Calculated properties

At the PBEsol ΔSCF on HSE06 geometries level, a Si atom (bonded to 5 O at 1.65 to 1.81 Å; 1.8 Å from the defect's centre; 3.6 Å into the amorphous SiO2 from the interface) at an O dangling bond (backed by one Si) (charge -1; 4.0 Å into the amorphous SiO2 from the interface) in a stack of SiO2 layer on the (001) surface of silicon (remark: atoms' shifts narrowly missed their lab check; one small model of the interface; the frozen core made Si's shifts 12% too large in test molecules; includes this model's interface dipole) shows a silicon 2p core-electron binding energy relative to its average inside the Si with the defect absent of 2.78 eV, an initial-state contribution to the Si 2p core-level shift relative to the mean line position inside the defect-free Si of 0.71 eV and a final-state relaxation part of the Si 2p chemical shift vs. the average line inside defect-free silicon of 2.07 eV.